First-principles data

NaCrSn2S6 (space group P-31m, #162) by r²SCAN+rVV10 => volume 23.4 Å³/atom
MnO (space group P42/mnm) by PBE => net magnetic moment 0.00 μB/atom
CuFeCr4S8 (space group F-43m, #216), transition: Curie by r²SCAN linear response, mean field => mean-field Curie temperature by linear response 465 K
Rb2GaTa3O10 (space group Cm) by r2SCAN => shear modulus 40 GPa, Young's modulus 102 GPa